Simulation summary

2H-SiC
functional: GGA-PBEsol
energy relative to the R3m structure: 2.43 meV/atom